DFT results

Formula & Symmetry & Theory & Result \\
\hline
rhombohedral Na2PbHgCl6 (sodium lead mercury chloride) & R3 & r2SCAN+rVV10 & nearest-neighbour Hg–Cl distance 2.63 Å; nearest-neighbour Na–Cl distance 2.71 Å; nearest-neighbour Pb–Cl distance 2.82 Å \\
YPt2Zn3 & P6/mmm & r²SCAN & nearest-neighbour Pt–Zn distance 2.61 Å; nearest-neighbour Y–Pt distance 3.04 Å \\
NiPd6Ga2 & Fmmm & r²SCAN & nearest-neighbour Pd–Ga distance 2.52 Å; nearest-neighbour Ni–Pd distance 2.59 Å \\
monoclinic Au8Sn2Si (gold tin silicide) & C2/m & r²SCAN & nearest-neighbour Au–Si distance 2.49 Å; nearest-neighbour Au–Sn distance 2.74 Å \\
ikaite (CaCO3·6H2O) & - & r2SCAN+rVV10 & nearest-neighbour H–O distance 0.98 Å; nearest-neighbour C–O distance 1.28 Å; nearest-neighbour Ca–O distance 2.38 Å \\
trigonal As1 Ba1 Li2 P1 Sr1 & P3m1 & r²SCAN & nearest-neighbour Li–As distance 2.60 Å; nearest-neighbour Li–P distance 2.60 Å; nearest-neighbour Li–Sr distance 3.21 Å; nearest-neighbour Ba–P distance 3.41 Å \\
NiRh3Pt12 & P4/mmm & r²SCAN & nearest-neighbour Ni–Pt distance 2.72 Å; nearest-neighbour Pt–Pt distance 2.72 Å; nearest-neighbour Rh–Pt distance 2.75 Å \\
triclinic O13 Te5 Y2 & P-1 & r2SCAN+rVV10 & nearest-neighbour Te–O distance 1.86 Å; nearest-neighbour Y–O distance 2.20 Å \\
orthorhombic K2 Pd1 Se1 Te1 & Imm2 & r2SCAN+rVV10 & nearest-neighbour Pd–Se distance 2.52 Å; nearest-neighbour Pd–Te distance 2.63 Å; nearest-neighbour K–Se distance 3.39 Å \\
orthorhombic La2Rh2Ge3 (lanthanum rhodium germanide) & Cmcm & r²SCAN & nearest-neighbour Ge–Ge distance 2.54 Å; nearest-neighbour Rh–Ge distance 2.60 Å; nearest-neighbour La–Rh distance 3.03 Å; nearest-neighbour La–Ge distance 3.07 Å \\
triclinic C23H30O9 & P1 & r2SCAN+rVV10 & nearest-neighbour C–H distance 1.09 Å; nearest-neighbour C–O distance 1.21 Å; nearest-neighbour C–C distance 1.34 Å \\
orthorhombic SrMgPd intermetallic & Pnma & r²SCAN & nearest-neighbour Mg–Pd distance 2.77 Å; nearest-neighbour Sr–Pd distance 3.21 Å \\
triclinic (C6H18N2)Cl2 & P-1 & r2SCAN+rVV10 & nearest-neighbour H–N distance 1.06 Å; nearest-neighbour C–H distance 1.09 Å; nearest-neighbour H–Cl distance 1.98 Å \\
LiPu4F10 & P-1 & r2SCAN+U & nearest-neighbour Li–F distance 1.96 Å; nearest-neighbour Pu–F distance 2.42 Å \\
monoclinic C15H14AuCl2NS2 & C2/c & r2SCAN+rVV10 & nearest-neighbour H–C distance 1.08 Å; nearest-neighbour N–C distance 1.31 Å; nearest-neighbour C–C distance 1.39 Å; nearest-neighbour C–S distance 1.73 Å; nearest-neighbour Au–S distance 2.32 Å; nearest-neighbour Au–Cl distance 2.33 Å \\
triclinic CoInF6 (cobalt indium fluoride) & P-1 & r2SCAN+U & nearest-neighbour Co–F distance 1.90 Å; nearest-neighbour In–F distance 2.07 Å \\
monoclinic FrNbCl6 (francium niobium chloride) & C2/c & r2SCAN+rVV10 & nearest-neighbour Nb–Cl distance 2.36 Å; nearest-neighbour Fr–Cl distance 3.59 Å \\
monoclinic HgSn2Br6 (mercury tin bromide) & C2/m & r2SCAN+rVV10 & nearest-neighbour Hg–Br distance 2.68 Å; nearest-neighbour Sn–Br distance 2.78 Å \\
trigonal TbMnInBr6 (terbium manganese indium bromide) & P-31c & r2SCAN+U+rVV10 & nearest-neighbour Mn–Br distance 2.70 Å; nearest-neighbour Tb–Br distance 2.80 Å; nearest-neighbour In–Br distance 3.23 Å \\
Tl2SrNpSe4 & P2/m & r2SCAN+rVV10 & nearest-neighbour Np–Se distance 2.79 Å; nearest-neighbour Sr–Se distance 3.06 Å; nearest-neighbour Tl–Se distance 3.21 Å \\
triclinic B1 C7 Cu8 O40 Sr16 & P1 & r²SCAN & nearest-neighbour C–O distance 1.28 Å; nearest-neighbour B–O distance 1.37 Å; nearest-neighbour Cu–O distance 1.91 Å; nearest-neighbour Sr–O distance 2.41 Å \\
tetragonal Li4TaO5 (lithium tantalum oxide) & I4/m & r²SCAN & nearest-neighbour Ta–O distance 1.96 Å; nearest-neighbour Li–O distance 2.03 Å \\
monoclinic RhAu2Zn6 intermetallic & C2/m & r²SCAN & nearest-neighbour Zn–Zn distance 2.57 Å; nearest-neighbour Rh–Zn distance 2.59 Å; nearest-neighbour Au–Zn distance 2.65 Å \\
HoPdTl & P-62m & r²SCAN & nearest-neighbour Pd–Tl distance 2.80 Å; nearest-neighbour Ho–Pd distance 3.02 Å \\